GW (G0W0@PBEsol) predicts that ordered Al0.5In0.5GaS3 [R3] has a computed electronic band gap of 2.0 eV.
SevenNet-0+D3(BJ) (machine-learned potential) predicts that Sb<sub>4</sub>S<sub>3</sub>Te<sub>3</sub> [No. 12] (+2.4% uniaxial deformation along [001]) has a volume of 28 Å³/atom.
GGA-PBEsol predicts that ScCo<sub>3</sub>C [No. 221] has a B<sub>0</sub> of 235 GPa.
GGA-PBE gives Fe2Pt3Pd3 [P4mm] an average DOS within approximately ±0.2 eV of the Fermi level of 0.931 states/eV per atom, a spin polarisation near the Fermi level of -39.51 % and a highest spin moment of any atom of 3.254 μ_B.